Simulation summary

Compound  Space group  Case  Functional  Remark  Result
methylated amorphous SiO2 (a model of SiOCH), with 2.8 Si-CH3 and 1.4 OH per nm², carrying the product of O-H* + Ru(cymene)(chd) → O-Ru(cymene)(chd·H)*  -  reaction Ru(cymene)(chd·H)* + H2 → RuH(cymene)(chd·H)* + H* (with that H on an atom that held the fragment), 1.45 nm² surface unit cell, gas-phase pressure of 10 Pa  transition-state theory on ωB97M-V//r2SCAN+rVV10  not checked against measurements; a lower path may exist; one patch of a glass that a learned potential made; the slab may have a lower form; with estimated vibrations  log k (base 10, k in s⁻¹) for the surface reaction from the adsorbed state at 250 °C 0.2
clean (0001) face of hexagonal-phase La2O3  -  reaction La* + SiBr4(g) → [1 Si in La's place, with 1 Br adsorbed]* + LaBr3(g) at a top La atom (originally bonded to 6 O), 1.20 nm² surface cell  r2SCAN+rVV10  not checked against measurements  reaction energy of the conversion -1.80 eV
amorphous HfO2 with 6.7 OH per nm²  -  intact adsorbed AlMe2Cl, coverage 0.84 per nm²  r2SCAN on r2SCAN+rVV10 geometries  one small patch, and a learned potential made the glass  vacuum-level shift upon adsorption (vs. the adsorbate-free surface) 0.87 eV
gaseous NbOF3  -  name: trifluorooxoniobium  ωB97M-V//ωB97X-D3(BJ)  -  energy change of the cation on relaxation from the neutral geometry -0.96 eV; anion relaxation energy (E_relaxed − E_neutral geometry) -1.02 eV
H-covered Si(001)-2×1  -  band of the bend of SiH bonded to three Si (4 modes per cell) at the reacting site before the step BH3(g) + H* → BH2* + H2(g) (at a surface Si atom), 2.4 nm² cell  DFT (PBEsol)  not checked against measurements; rough, from few k-points  infrared intensity per cell, sum of the two in-plane polarizations 1200 km/mol
Si2ON2  Cmc21  Ru at an interstitial site  DD-RSH-CAM  -  d_min(Ru–N), q = -3 2.15 angstrom
gas-phase dissociation AlHMe⁺ → AlMe⁺ + H  -  -  ωB97M-V//ωB97X-D3(BJ)  not checked against measurements  dissociation energy at 0 K 3.12 eV
clean (110) facet of Mo  -  reaction MoOF4 → MoOF3* + F* at a full inhibitor layer of aniline (bound by aniline → C6H6N* + ½ H2; 2.6 per nm²), less one molecule per cell,, 1.54 nm² surface unit cell, gas-phase pressure of 10 Pa  transition-state theory on r2SCAN+rVV10  not checked against measurements; from a constrained structure, not a true saddle; with estimated vibrations  lg(k_rev/s⁻¹), T = 400 °C 12.7; log10 of the forward rate per site in s⁻¹ at 400 °C, ignoring the reverse reaction 4.2